Computed values

InGa6P3As4 [R3m], Fe_Ga (site 1 of 6), 1 in 18 by r²SCAN+rVV10 → net spin moment of the cell 5 μB, largest spin moment on one atom 3.604 μB
B-Ta2O5, Ge_Ta, 1 in 8 by DFT (PBEsol) → net spin moment of the cell 0.993 μB, largest spin moment on one atom 0.307 μB
α-Cu3V2O8 [P-1], Bi substituting for Cu (4-fold site), 1 in 6 by r2SCAN meta-GGA → net spin moment of the cell 4 μB, largest spin moment on one atom 0.629 μB
scheelite-type YVO4, Fe_V, 1 in 4 by r2SCAN meta-GGA → net spin moment of the cell 2.998 μB, largest spin moment on one atom 2.301 μB
hexagonal delafossite ScCuO2, vanadium replacing copper, 25% V by r2SCAN meta-GGA (remark: doubtful: the moment doesn't fit the electron count, so bands are partly filled on this k-mesh) → net spin moment of the cell 2.48 μB, largest spin moment on one atom 1.723 μB
GaVO4 [Cmcm], Sn_Ga, 1 in 6 by DFT (PBEsol) → net spin moment of the cell 0.994 μB, largest spin moment on one atom 0.121 μB
Sc2InF7 [Cmmm], neutral F_i, 30-atom cell by DFT (PBEsol) → net spin moment of the cell 1 μB, largest spin moment on one atom 0.281 μB
karrooite (MgTi2O5) [Cmcm], Fe substituting for Mg, 1 in 6 by DFT (PBEsol) → net spin moment of the cell 4 μB, largest spin moment on one atom 3.448 μB
K2Li2SSe [P4mm], N substituting for S, 1 in 4 by DFT (PBEsol) → net spin moment of the cell 1 μB, largest spin moment on one atom 0.673 μB
InSiTe3 [P-31m], Fe_In, 1 in 6 by rVV10 → net spin moment of the cell 1 μB, largest spin moment on one atom 1.087 μB
Na2PtS2 [Cmc21], Cl_S (7-fold site), 1 in 12 by DFT (PBEsol) → net spin moment of the cell 0.995 μB, largest spin moment on one atom 0.190 μB
Be2SeTe [P-4m2], Sb_Se, 1 in 16 by DFT-LDA (remark: doubtful) → net spin moment of the cell 0.262 μB, largest spin moment on one atom 0.046 μB
Hf3TiS2Se6 [P3m1], neutral V_Hf (site 1 of 3), 48-atom cell by DFT (PBEsol) (remark: doubtful: the moment doesn't fit the electron count, so bands are partly filled on this k-mesh) → net spin moment of the cell 1.75 μB, largest spin moment on one atom 0.309 μB
Ba3FeO4 [R-3c], Al_Fe, 1 in 4 by DFT (PBEsol) (remark: doubtful) → net spin moment of the cell 11 μB
6H-ZnS [P63mc], Re substituting for Zn (site 1 of 3), 1 in 18 by TASK → net spin moment of the cell 1 μB, largest spin moment on one atom 0.608 μB
lonsdaleite Si, Cd_Si, 1 in 48 by DFT-LDA (remark: doubtful) → net spin moment of the cell 0.000 μB
Ni2V2O7 [C2/m], Cl substituting for O (2-fold site), 1 in 21 by mBEEF → net spin moment of the cell 13 μB, largest spin moment on one atom 1.674 μB
In5Al3As8 [Cm], Fe_Al (site 2 of 3), 1 in 6 by DFT (PBEsol) (remark: doubtful: the moment doesn't fit the electron count, so bands are partly filled on this k-mesh) → net spin moment of the cell 3.739 μB, largest spin moment on one atom 2.911 μB
MgLa2TiO6 [C2/m], N substituting for O (5-fold site), 1 in 18 by r2SCAN meta-GGA → net spin moment of the cell 1 μB, largest spin moment on one atom 0.660 μB
stannite-type Cu2ZnSiTe4, Re_Cu, 1 in 10 by PBEsol+U (remark: doubtful: the moment doesn't fit the electron count, so bands are partly filled on this k-mesh) → net spin moment of the cell 1.498 μB, largest spin moment on one atom 0.737 μB
PtN2 [Pa-3], vanadium replacing platinum, 1 in 8 by r2SCAN meta-GGA (remark: doubtful: the moment doesn't fit the electron count, so bands are partly filled on this k-mesh) → net spin moment of the cell 1.281 μB, largest spin moment on one atom 1.559 μB
WAlO4 [C2/m], Ge substituting for Al, 1 in 6 by r²SCAN-L → net spin moment of the cell 1 μB, largest spin moment on one atom 0.320 μB
ZnSiO3 [Ibam], Nb substituting for Zn, 12.5% Nb by DFT (PBEsol) (remark: doubtful: the moment doesn't fit the electron count, so bands are partly filled on this k-mesh) → net spin moment of the cell 2.882 μB, largest spin moment on one atom 1.368 μB
La2Se3 [P21/m], As_Se (4-fold site), 1 in 24 by DFT (PBEsol) → net spin moment of the cell 1 μB, largest spin moment on one atom 0.333 μB
Rb2PdSSe [Cmc21], neutral Rb vacancy (9-fold site), 30-atom cell by DFT (PBEsol) (remark: doubtful: the moment doesn't fit the electron count, so bands are partly filled on this k-mesh) → net spin moment of the cell 0.638 μB, largest spin moment on one atom 0.079 μB
Ba2LuInSe5 [P21], neutral V_In, 36-atom cell by r²SCAN+D3(BJ) → net spin moment of the cell 1 μB, largest spin moment on one atom 0.374 μB
Heusler MnCo2Ge, Pt_Mn, 1 in 8 by DFT (PBEsol) → net spin moment of the cell 38.82 μB, largest spin moment on one atom 3.049 μB
TiO2(B) [C2/m], Er_Ti (6-fold site), 1 in 12 by DFT (PBEsol) → net spin moment of the cell 4 μB, largest spin moment on one atom 3.102 μB
CdHgZn2Se4 [P1], neutral V_Hg, 32-atom cell by DFT (PBEsol) (remark: doubtful) → net spin moment of the cell 0.326 μB, largest spin moment on one atom 0.057 μB
SrY2O4 [Cmcm], Na_Sr, 25% Na by DFT (PBEsol) → net spin moment of the cell 0.998 μB, largest spin moment on one atom 0.111 μB
KCl3 [P-1], S_Cl (4-fold site), 1 in 24 by r²SCAN-L → net spin moment of the cell 1.003 μB, largest spin moment on one atom 0.464 μB
LiFeO3 [R-3], Mn_Fe, 1 in 8 by PBEsol+SOC → net spin moment of the cell 1 μB, largest spin moment on one atom 2.116 μB, largest orbital moment on one atom, in size 0.077 μB